{"formula": "zero-bias MIM junction of FE Hf0.5Zr0.5O2(001) (Pca2_1) with Mo(110) on both sides", "case": "8 cation planes thick, ordered alloy, bcc Mo strained to fit the film, single domain, polarization counted from cubic fluorite, with Si in place of all the outermost cations at its top interface, at the top electrode", "xc": "RPBE on r2SCAN+rVV10 geometries", "remark": "the same calculation in r2SCAN+rVV10 missed its lab check; an interface reacted; includes any change in the interface's bonding", "change in electron Schottky barrier height on polarization reversal (P away from minus toward the electrode) [eV]": 0.57}
{"formula": "wurtzite-structured GaN(0001) thin film with zirconium-terminated ZrB2(0001) top and bottom electrodes shorted together", "case": "monodomain ferroelectric 8 cation layers thick, AlB2-type ZrB2 constrained to its in-plane lattice, abrupt interfaces", "xc": "PBEsol on r2SCAN+rVV10 geometries", "remark": "the same calculation in r2SCAN+rVV10 missed its lab check; carriers spilled into the film in r2SCAN+rVV10, so barriers and fields reflect a pinned band edge, not the interface; includes any change in the interface's bonding", "change in electron Schottky barrier height on polarization reversal (P away from minus toward the electrode) [eV]": -1.38}